DFT results

1. YHfCu₂ (P4/mmm): r2SCAN meta-GGA volume per atom 19 A^3/atom
2. PbMg₄Se₅ (Imm2): DFT (PBEsol) volume per atom 28 A^3/atom